DFT results

Q: What does HSE give for I5 Rb1 Zn2 [#5]?
A: The me* is 0.36 m_0.

Q: What does r²SCAN give for Ag1 Al2 Cu1 S4 [#121] (at 5 GPa)?
A: The me* is 0.26 m_0.

Q: What does r2SCAN+rVV10 give for Pb4 S13 Sb6 [#1] (at 1.5 GPa)?
A: The me* is 0.32 m_0.

Task: estimate the MS-B86bl result for C4H4N6S5 [#14].
Answer: me* 3.71 m_0

Task: estimate the vdW-DF-C09 result for RbKSe5 [Cm].
Answer: me* 0.27 m_0

Task: estimate the r2SCAN+rVV10 result for Li1 Na1 O6 Ta2 [#38].
Answer: me* 0.48 m_0

Q: What does GGA-PBEsol give for Cu6 Ta1 Te8 V1 [#115]?
A: The me* is 1.10 m_0.

Task: estimate the DFT-LDA result for CH3N3O2S [#2].
Answer: me* 5.00 m_0

Task: estimate the r²SCAN result for Ga1 Li1 Se4 Zn2 [#38].
Answer: me* 0.14 m_0

Task: estimate the DFT-LDA result for Au2 Se3 Si1 [#36] (remark: doubtful: it relaxed to a cell whose proportions differ from the given one's by over 8%).
Answer: me* 0.23 m_0

Task: estimate the revTPSS result for Mg4 S2 Se1 Te1 [#115].
Answer: me* 0.26 m_0

Task: estimate the HSEsol result for Ga2CS [I-42d] (on the lattice of Al2CS).
Answer: me* 0.33 m_0